PET-OMAD-S (machine-learned potential) predicts that the (100) face of Y₂Pd₂Pb [No. 127] (d_slab = 3.9 Å) has a surface energy σ of 1.25 J m⁻².
DFT (PBEsol) gives the (110) face of ordered CdS₀.₅Se₀.₅ [No. 123] (d_slab = 5.5 Å) a surface energy σ of 0.28 J m⁻².
DFT (PBE) gives the (110) face of FeNi₂Zn [No. 47] (d_slab = 6.1 Å) (remark: doubtful: it includes the strain energy of another functional's geometry) a surface energy σ of 2.04 J m⁻².
RPBE gives the (112̄0) face of ordered Ta₀.₅Nb₀.₅C [No. 187] (d_slab = 7.6 Å) (remark: doubtful: it includes the strain energy of another functional's geometry) a surface energy σ of 2.41 J m⁻².
DFT-LDA gives the (311) surface of Cu [Fm-3m] (8.5 Å film) a surface energy σ of 2.11 J m⁻². Measurements on Cu (Fm-3m) find a mean surface energy of 1.65 J/m² (solid-vapour).
MACE-MPA-0 (machine-learned potential) gives the (010) face of Hf₂NbTi₂C₅ [No. 44] (d_slab = 6.7 Å) a surface energy σ of 2.00 J m⁻².
PET-OMat-S (machine-learned potential) predicts that the (112̄0) face of Al₃P₂As [No. 156] (d_slab = 9.8 Å) has a surface energy σ of 0.81 J m⁻².
DFT (PBEsol) gives the (0001) face of trilithium bismuthide [No. 194] (d_slab = 4.2 Å) a surface energy σ of 0.40 J m⁻².
DFT (PBEsol) predicts that the (100) surface of CeCo2Si2 [I4/mmm] (5.8 Å film) has a surface energy σ of 2.17 J m⁻².
SevenNet-0 (machine-learned potential) predicts that the (110) face of HfTi₂N₂O [No. 107] (d_slab = 6.5 Å) has a surface energy σ of 1.18 J m⁻².
optB86b-vdW gives the (0001) surface of Zr3Al [P63/mmc] (10.0 Å film) (remark: doubtful: it includes the strain energy of another functional's geometry) a surface energy σ of 1.92 J m⁻².
MACE-MPA-0 (machine-learned potential) gives the (100) face of ScNbB₂ [No. 31] (d_slab = 7.9 Å) a surface energy σ of 2.33 J m⁻².